DFT results

formula; system; method; remark; result
amorphous In-Ga-Zn oxide (In:Ga:Zn = 1:3:2); "O atom (bonded to 2 Ga and 1 Zn; 2.87 Å from the defect) at an O vacancy (charge 0; the missing O was bonded to 1 Ga and 3 Zn; nearest metals Zn at 1.4 Å, Ga at 1.6 Å, Zn at 2.0 Å, Zn at 2.0 Å and Ga at 3.1 Å)"; r2SCAN meta-GGA; "not checked against measurements; a learned potential made the glass; with the core hole its sign may differ"; "ΔEB(O 1s, initial state) with respect to the pristine-film O average 0.10 eV; defect-induced initial-state shift in the O 1s binding energy of the same atom 0.01 eV"
one Re atom on free-standing pristine monolayer GaS; -; r2SCAN+rVV10; "this method missed its lab check; may not be converged; a second code binds it more weakly; the highest hop lies on one face, not in the crossing"; ETS − E_free atom for penetration through the sheet -0.28 eV
rock salt-type AlN:Zn,Hf (25% Zn, 25% Hf, relative to all cations); zero stress, one Al24Zn12Hf12N48 special quasirandom structure (SQS); DFT-LDA; not checked against measurements; a 4.238 angstrom
gaseous SnCl; name: tin monochloride; ωB97X-D3(BJ); -; "charge on the Sn atom from Hirshfeld population analysis (HPA) 0.26 e; charge on the Cl atom from Hirshfeld population analysis (HPA) -0.26 e; unpaired spin population on tin from Hirshfeld analysis 0.93; unpaired spin population on chlorine from Hirshfeld analysis 0.07"
GaN(10-10), with one NH2 on each top Ga and one H on each top N; "Hf atom (in Cl3Hf; bonded to 3 Cl, and to 2 N of the surface) of the adsorbed product of the step N-H* + HfCl4 → N-HfCl3* + HCl, coverage 1.01 per nm²"; r2SCAN+rVV10; the product may have lower forms; "shortest Hf–Cl bond length 2.35 angstrom; longest Hf-Cl bond distance 2.45 angstrom; closest Hf–N contact distance to the surface 1.94 angstrom; maximum Hf–N bond distance to the substrate 2.29 angstrom; height h above the top non-H atom of the adsorbate-free slab 1.3 angstrom"
V_O defect in the interface region of a-HfO2 on a-InGaZn4O7; 1.0 Å from interface 1 in a-HfO2, coordinated by 2 Hf and 1 Zn; TASK; "one site in one model; shallow levels aren't counted; the defect moves or rebonds away from this site; a lower structure may be missing"; thermodynamically stable charge state for all Fermi levels in the gap of amorphous InGaZn4O7 2 e
amorphous In-Ga-Zn oxide (In:Ga:Zn = 4:2:3); "Ga atom (bonded to 4 O; 3.68 Å from the defect) at an O vacancy (charge +2; the missing O was bonded to 2 In and 1 Ga; nearest metals In at 2.3 Å, In at 2.3 Å, Ga at 2.4 Å, Zn at 2.6 Å and Zn at 3.4 Å)"; LAK on r2SCAN geometries; "such values missed their lab check; a learned potential made the glass"; C_Q (e²qQ/h) of ⁷¹Ga 13.2 MHz
otherwise H-terminated Ge(110); band of the antisymmetric deformation of CH3 bonded to Si (2 modes per cell) at the reacting site after the step SiH3CH3(g) → SiH2CH3* + H* (at two bonded surface atoms (bare Ge and bare Ge)), cell area 1.4 nm²; DFT (PBEsol); "not checked against measurements; the product may have lower forms"; IR intensity per cell with the field normal to the surface 2.0 km/mol